First-principles data

Task: estimate the HISS result for a Si DB backed by three O atoms near the Si₀.₇₅Ge₀.₂₅(001)/SiO₂ interface, Si₀.₇₅Ge₀.₂₅ strained to Si (3.6 Å into the amorphous SiO2 from interface 2, total charge 0, reaction: Si• + HF → Si-F + H) (remark: one path at one site in one model; not checked against measurements).
Answer: reaction energy from separated reactants to separated products -1.14 eV

Q: What does DFT (r2SCAN) give for a Si dangling bond back-bonded to three Si atoms near the SiO₂/Si(001) interface (model 3) (0.8 Å into the Si from interface 2, total charge 0, reaction: Si• + HF → Si-F + H) (remark: one path at one site in one model; not checked against measurements)?
A: The reaction energy from separated reactants to separated products is 0.35 eV.

Q: What does HISS give for a Ge dangling bond (backed by two Si and one Ge) near the interface of SiO2 on relaxed Si0.5Ge0.5(001) (0.5 Å into the Si0.5Ge0.5 from interface 2, total charge 0, reaction: Ge• + HF → Ge-F + H) (remark: one path at one site in one model; not checked against measurements)?
A: The reaction energy from separated reactants to separated products is 1.07 eV.